{"compound": "reaction Ni(tmeda)* → Ni(CH3N(CH3)CH2CHN(CH3)CH3)* + H* on Ni/Si-terminated NiSi(010) (axes b < a < c)", "system": "tmeda: tetramethylethylenediamine", "method": "r²SCAN+rVV10//rev-vdW-DF2", "remark": "the same calculation in rev-vdW-DF2 missed its lab check; the barrier may be too low, as DFT didn't follow the whole path; the barrier may be far too high, as the path may not begin at the reactant's lowest pose", "forward activation barrier from the adsorbed reactant [eV]": 1.46}
{"compound": "monoclinic ZrO2(-111) hydroxylated to 4.5 bridged OH groups/nm²", "system": "surface Zr atom (bonded to 6 O, and to Cl of the adsorbate; 1.2 Å below the adsorbate-free surface's top heavy atom) beside the adsorbed product of the step O-H* + TaCl5 → O-TaCl4* + HCl, coverage 0.75 per nm²", "method": "HSE06 ΔSCF on r²SCAN+rVV10 geometries", "remark": "its lab check passed, but had no case like this; the product may have lower forms; less sure for a transition metal in a compound", "Zr 3d5/2 chemical shift referenced to the substrate's own Zr 3d5/2 line [eV]": 0.35}
{"compound": "decomposition of RuCl2* to RuCl* + Cl* on Ru/Si-terminated RuSi(110) in the CsCl structure type, preloaded with 14.4 Si/nm²", "system": "0.97 nm² cell", "method": "harmonic transition-state theory on rev-vdW-DF2", "remark": "this method missed its lab check on clean surfaces' barriers; the surface itself rearranges; an adsorbed state may be short-lived; the saddle has no imaginary mode on a rigid slab; a lower path, on which other bonds change too, may exist", "log10(k_f/s⁻¹) at 200 °C": 7.5, "log10(k_f/s⁻¹) at 300 °C": 8.4, "log10(k_f/s⁻¹) at 400 °C": 9.0}
{"compound": "Pd2Si", "space_group": "P-62m", "system": "Pt on Si's site, the lowest of the inequivalent sites", "method": "RPBE on r²SCAN geometries", "remark": "not checked against measurements", "Pt impurity formation energy, referenced to bulk Pt and bulk Si [eV]": 1.67}
{"compound": "vanadium nitride", "space_group": "#187", "system": "Cl interstitial, most stable site, Cl takes a site of N and pushes that atom out, Cl next to 6 V and 9 N, host N displaced off the lattice sites, Cl taken from HCl with release of H2", "method": "DFT (r2SCAN)", "remark": "not checked against measurements; the lowest interstitial has a host atom off its site, which may take a high barrier to reach; in the undisturbed crystal it would dissolve less, bind to vacancies much more strongly and perhaps move faster; the small cell strains the interstitial, raising its energy", "E_sol (no ZPE) [eV]": 9.57, "heat of solution with zero-point correction [eV]": 9.60}
{"compound": "In-Ga-Zn oxide (amorphous, 1:2:1 metal atomic ratio)", "system": "O atom (bonded to 1 In and 2 Ga; 3.03 Å from the defect) at interstitial H (charge -1; as a hydroxyl; nearest metals Zn at 2.5 Å, Zn at 2.5 Å, Ga at 2.6 Å, Ga at 2.6 Å and Ga at 2.9 Å)", "method": "HSE06 on r²SCAN geometries", "remark": "such values missed their lab check; a learned potential made the glass; metals trap two of the electrons, and in HSE06 such forms are almost never as stable as charge +1; includes a lasting rearrangement of the glass", "NQCC C_Q for ¹⁷O [MHz]": -4.78}
{"compound": "bare InSb(110) surface", "system": "neutral Si atom on Sb's site, 1.80 nm² cell", "method": "r²SCAN+rVV10", "Bader atomic charge of Si in layer 1 [e]": -0.37, "q_Bader(Si), second atomic layer [e]": -0.41, "Bader atomic charge of Si in layer 3 [e]": -0.40, "net Bader charge on the Si atom, fourth atomic layer [e]": -0.39, "sixth-layer Si Bader charge [e]": -0.39}
{"compound": "rutile germanium dioxide", "system": "Ge-site Mn, net spin 3 μB at charge 0 and 4 μB at charge -1", "method": "HISS", "remark": "this method missed its lab check", "acceptor ionization energy (-/0) [eV]": 2.65, "(-/0) acceptor level below the conduction band [eV]": 2.39}
{"compound": "an N dangling bond (backed by two Si) with S in place of the N near the interface of Si2N2O on Si(001)", "system": "0.4 Å into the amorphous Si2N2O from interface 1", "method": "TASK", "remark": "one site in one model; one charge is only metastable; a nearby site is lower; a lower state of another sort isn't counted; includes a wider rearrangement of the stack; its depth differs with its charge; the same calculation in HSE06 missed its lab check", "thermodynamic transition level ε(+1/0) relative to the Si valence band maximum [eV]": -1.41}
{"compound": "zinc blende GeSi", "system": "Si-site W, ordered model, charge -1, 1 unpaired electron, no free-carrier scattering, 1e20 defects/cm³", "method": "HSE06 (partly with r²SCAN force constants) + T-matrix and Boltzmann transport", "remark": "the same calculation in r2SCAN missed its lab check on dopants that give free carriers; leaves out scattering by the defect's spin or reorientation; from a small supercell, whose images affect the defect strongly; the real, disordered material conducts heat much less well; the force constants are rough", "k_L (T = 200 K) [W m⁻¹ K⁻¹]": 46.9, "k_L (T = 400 K) [W m⁻¹ K⁻¹]": 29.3, "k_L (T = 600 K) [W m⁻¹ K⁻¹]": 22.7}
{"compound": "Y in place of Hf at the 180° domain wall on (010) in polar orthorhombic (Pca21) Hf0.5Zr0.5O2", "system": "with the tetragonal pattern kept and the polar layers in register, cations ordered in planes that alternate along c, at -1% biaxial strain across the polar axis, charge -1, defect at (0, 0, 0) of the non-polar parent's cell, one defect per 53 Å² of wall, wall moving with oxygen staying in its cation tetrahedron", "method": "LDA on r²SCAN+rVV10 geometries", "remark": "not checked against measurements; the wall slides freely from some places; uncorrected for its images' field, which can attract the wall", "E_a for domain-wall motion past the defect (overall, easy direction) [eV]": 0.434, "E_a for domain-wall motion past the defect (overall, hard direction) [eV]": 0.533}
{"compound": "reactant complex (RC) for NbBr5 + (CH3)3CNH2 → Nb((CH3)3CNH)Br4 + HBr (protolysis, gas phase)", "system": "singlet", "method": "PW6B95-D3(BJ)//ωB97X-D3(BJ)", "remark": "not checked against measurements", "relative enthalpy ΔH at 298 K (isolated reactants taken as zero) [kJ mol⁻¹]": -112.5}
{"compound": "C on the Si site at the coincidence interface between tetragonal WSi2(110) and Ta-terminated TaN(0001) in the WC structure", "system": "one solute atom per 0.71 nm², matched at 4:9 surface cells, rotated by 0.2°, TaN strained by 3.1% and 2.3%", "method": "DFT-PBEsol", "remark": "not checked against measurements; an idealized interface, with no sites tried inside the TaN; the solute relaxes over 1 Å off that site", "energy of the solute at its most stable segregation site minus that on a substitutional site in bulk WSi2 [eV]": -2.31}
{"compound": "In_Hf near the a-HfO2/a-In3GaZn2O8 interface", "system": "0.7 Å into the amorphous HfO2 from interface 2, at a site bonded to 8 O", "method": "hybrid DFT (HSE06)", "remark": "one site in one model; includes a wider rearrangement of the stack; involves a charge at which the stack's own anions bond to each other; this method missed its lab check", "Fermi level above the amorphous In3GaZn2O8 VBM at which charge states +1 and -1 have equal formation energy [eV]": 1.09, "E_c − E(+1/-1), amorphous In3GaZn2O8 [eV]": 1.18, "Fermi level above the amorphous HfO2 VBM at which charge states +1 and -1 have equal formation energy [eV]": 1.04, "E_c − E(+1/-1), amorphous HfO2 [eV]": 4.51}
{"compound": "elementary step MoO2I2* → MoOI2* + O* on H-covered Mo(110) with 10.7 preadsorbed H atoms per nm²", "system": "1.12 nm² cell", "method": "optB88-vdW//rev-vdW-DF2", "remark": "the same calculation in rev-vdW-DF2 missed its lab check on clean surfaces' barriers", "apparent activation energy relative to the gas-phase reactant [eV]": -4.25, "transition-state destabilization relative to the clean surface, both energies referenced to the gas (positive = less stable) [eV]": 1.50}
{"compound": "alpha-quartz silica", "system": "pair made of Si-site P and a vacancy on the Si sublattice, net spin 1 μB at charge 0 and 0 μB at charge -1, in a metastable form at charge -1", "method": "DD-r²SCAN", "remark": "one vibration describes it poorly; such values missed their lab check", "Huang–Rhys factor S for relaxation in charge state 0 from the geometry of charge state -1": 59, "effective harmonic phonon energy of the q = 0 potential energy curve in the 0/-1 configuration coordinate diagram [meV]": 34, "Huang–Rhys factor S for relaxation in charge state -1 from the geometry of charge state 0": 45, "effective harmonic phonon energy of the q = -1 potential energy curve in the 0/-1 configuration coordinate diagram [meV]": 47, "photoluminescence linewidth at 0 K for recombination of a valence-band hole with the defect in charge state -1 [eV]": 0.63}
{"compound": "In-Ga-Zn oxide (amorphous, 2:1:1 metal atomic ratio)", "system": "O atom (bonded to 3 In; 2.81 Å from the defect) at an O vacancy holding one H (charge +1; as H on metal; the missing O was bonded to 1 In, 2 Ga and 1 Zn; nearest metals Ga at 1.8 Å, Zn at 1.8 Å, In at 2.2 Å, Ga at 2.9 Å and In at 3.7 Å)", "method": "DFT (r2SCAN)", "remark": "such values missed their lab check; a learned potential made the glass; the sign means little, as η is near 1", "NQCC C_Q for ¹⁷O [MHz]": -2.54, "η (EFG)": 0.90}
{"compound": "β-Si3N4(0001) with 6.0 NH2 and 6.0 NH per nm²", "system": "reaction N-WCl4* + N2H4 → N-WCl3(NHNH2)* + HCl (co-reactant's ligand exchange; following N-H* + WCl5 → N-WCl4* + HCl; the grafted W is bonded to one N of the surface; one surface proton has also moved), 1.50 nm² cell", "method": "transition-state theory on HSE06-D3(BJ)//r²SCAN+rVV10", "remark": "r2SCAN+rVV10 missed its lab check on barriers; a lower path may exist; the products lie above the transition state", "log₁₀ of the first-order rate constant for reaction from the adsorbed state, in s⁻¹, at 400 °C": 5.5}
{"compound": "elementary step NH3* → NH2* + H* on F-covered Ir(211) with 14.6 preadsorbed F atoms per nm²", "system": "1.09 nm² cell", "method": "harmonic transition-state theory on RPBE//rev-vdW-DF2", "remark": "the layer has a lower arrangement that the search missed; the barrier may be too high, as the path starts above the reactants' lowest state; the surface itself rearranges; the layer rearranges into a higher form than its reference, and a lower one may exist", "log10(k_f/s⁻¹) at 200 °C": -24.6, "log10(k_f/s⁻¹) at 300 °C": -18.0, "log10(k_f/s⁻¹) at 400 °C": -13.4, "log10(s_r) at 300 °C, with s_r the reactive sticking coefficient without blocking by the layer": -17.0}
{"compound": "a-In-Sn-Zn-O (In:Sn:Zn = 1:1:1) containing an H_i defect", "method": "DD-PBE0", "remark": "a learned potential made the glass; the activation energy is too high, to judge by measurements on In-Ga-Zn oxides", "standard deviation over samples of the long-range migration barrier from the deepest site, charge +1 [eV]": 0.20}
{"compound": "hydroxylated monoclinic HfO2(-111), with 2.3 terminal OH and 2.3 bridging OH per nm²", "system": "band of the rock of CH3 bonded to C (mixed with the rock of CH2 bonded to two C; twist of CH2 bonded to two C; one mode per cell) at the reacting site after the step O-H* + Ru(EtCp)(dmpd) → O-Ru(EtCp)* + Hdmpd (dmpd = 2,4-dimethylpentadienyl), 1.3 nm² cell", "method": "r²SCAN+rVV10", "remark": "such values missed their lab check in r2SCAN+rVV10; the product may have lower forms", "harmonic frequency [cm-1]": 1104}
{"compound": "a bilayer of H-MoSTe (Te-Mo-S from the bottom) on H-MoSTe (S-Mo-Te from the bottom) in AbA AbA stacking", "system": "sites lettered from the bottom, anions in capitals", "method": "rev-vdW-DF2", "remark": "not checked against measurements; sensitive to the choice of valence shells", "E − E(AbA BcB) [meV per unit cell]": 67.86, "interlayer spacing d (between the facing atomic planes) [angstrom]": 4.177}
{"compound": "SiHCl2 adsorbed on Si-terminated Mo3Si(110) precovered with 14.8 F per nm²", "system": "1.35 nm² cell", "method": "optB88-vdW//rev-vdW-DF2", "remark": "the same calculation in rev-vdW-DF2 missed its lab check on clean surfaces; the surface itself rearranges; the layer rearranges into a higher form than its reference, and a lower one may exist; the layer has a lower arrangement that the search missed; may include a further rebuilding of the surface", "formation energy referenced to gas-phase HCl, SiH4 and H2 [eV]": -1.97, "coverage-induced change in adsorption energy from the clean surface (positive if weaker) [eV]": 0.87}
{"compound": "In-Ga-Zn oxide (amorphous, 1:3:6 metal atomic ratio)", "system": "O atom (bonded to 3 In; to 3 In and 1 Zn without the defect; 3.19 Å from the defect) at interstitial H (charge +1; as a hydroxyl; nearest metals Zn at 2.3 Å, Zn at 2.4 Å, Zn at 2.5 Å, Zn at 2.6 Å and In at 2.8 Å)", "method": "HSE06 on r²SCAN geometries", "remark": "such values missed their lab check; a learned potential made the glass; includes a lasting rearrangement of the glass", "NQCC C_Q for ¹⁷O [MHz]": 4.94}
{"compound": "O vacancy near the interface of a-HfO2 on ML WSe2", "system": "6.3 Å into the amorphous HfO2 from interface 1, total charge 0, reaction: among the atoms of the O vacancy + H2, a step that breaks Hf-O, Hf-O, Hf-O and Hf-H and forms Hf-H and Hf-O", "method": "HSE06+D3(BJ)", "remark": "one path at one site in one model; not checked against measurements", "energy change from the isolated neutral site and gaseous H2 to the final state [eV]": -1.39}
{"compound": "rhombohedral yttrium oxyfluoride", "space_group": "#166", "system": "Y-site P", "method": "hybrid DFT (HSE06)", "remark": "the host's gap may be too narrow", "(2-/0) transition level above the valence band [eV]": 5.12, "(2-/0) transition level below the conduction band [eV]": 1.52}
{"compound": "amorphous Ga2O3", "system": "O atom (bonded to 3 Ga; 3.12 Å from the defect) at an O vacancy (charge +2; the missing O was bonded to 3 Ga; nearest metals Ga at 2.1 Å, Ga at 2.2 Å, Ga at 3.0 Å, Ga at 3.1 Å and Ga at 3.3 Å)", "method": "LAK on r²SCAN geometries", "remark": "such values missed their lab check; a learned potential made the glass; the sign means little, as η is near 1", "NQCC C_Q for ¹⁷O [MHz]": -4.42}
{"compound": "zinc oxide", "system": "O-site C, charge +4, C relaxed off the site, like an interstitial beside a vacancy, no free-carrier scattering, 1e20 defects/cm³", "method": "r²SCAN + T-matrix and Boltzmann transport", "remark": "this method missed its lab check on dopants that give free carriers; the defect's scattering is probably a little low; rough, as an atom is too loosely held to be harmonic", "average inverse phonon lifetime due to defects at 1.5 THz [ns⁻¹]": 110, "average inverse phonon lifetime due to defects at 2 THz [ns⁻¹]": 140, "average inverse phonon lifetime due to defects at 3 THz [ns⁻¹]": 160, "average inverse phonon lifetime due to defects at 4 THz [ns⁻¹]": 150}
{"compound": "hexagonal lanthanum oxide", "space_group": "#164", "system": "La-site Li", "method": "hybrid DFT (HSE06)", "remark": "this charge state isn't settled", "shortest Li–O bond length, q = -2 [angstrom]": 2.05, "Li displacement from the ideal lattice site, charge state -2 [angstrom]": 0.75}
{"compound": "transition state of the gas-phase ligand exchange Rh(hfac)(CO)2 + SiH(CH3)3 → RhH(CO)2 + Si(CH3)3(OC(CF3)(CHC(CF3)(O)))", "system": "singlet path; hfac: hexafluoroacetylacetonate", "method": "ωB97X-D3(BJ)", "abs(ν_imag) [cm-1]": 148, "length of the extra rhodium-silicon bond connecting the two reaction partners [angstrom]": 2.87, "Mayer bond order (MBO) of the additional Rh–Si bond linking the reactants": 0.20, "overall charge on the first reactant's atoms by Hirshfeld (stockholder) partitioning [e]": -0.05}
{"compound": "gas-phase reaction AlMeCl2(C2H4) → AlMeCl2 + C2H4", "method": "a collision-limit estimate on r²SCAN-D4//PBE0-D3(BJ)", "remark": "not checked against measurements", "maximum possible log10 k∞ at 200 °C, k∞ in s⁻¹": 12.5}
{"compound": "alpha-Al2O3", "space_group": "R-3c", "system": "Bi on Al's site, charge +1, spin 1/2, about C3 symmetry, nucleus: Al with 6 O at 1.82 to 2.00 Å, 3.43 Å from the atom with the most spin, mean of 3 alike", "method": "DD-PBE0 on HSE06 geometries", "remark": "the isotropic part lacks core polarization", "isotropic ²⁷Al HFCC [MHz]": -4.30, "b(²⁷Al) = (A_∥ − A_iso)/2 [MHz]": 0.47}